Calculated properties

formula	symmetry	system	method	result
In7AlAs8	I-4m2	Sn substituting for In (site 2 of 2), 1 in 14	r²SCAN	lattice parameter a 8.600 Å; lattice constant c 12.11 Å; doped-site bond distance d_avg, averaged over the 4 nearest neighbours 2.650 Å; ΔV/V (per-atom volumes) 1.018 %
Ag2AlTe3	Cc	-	r²SCAN	volume per atom 30.9 Å^3/atom
Cd2Hg3S3Se2	Imm2, No. 44	neutral point defect V_Se (site 1 of 2), 30-atom cell, from the pure elements	PET-OMAD-S (machine-learned potential)	formation energy 1.78 eV
Ca6SnGeO2	Pmma, No. 51	-	HSE	volume per atom 21.8 Å^3/atom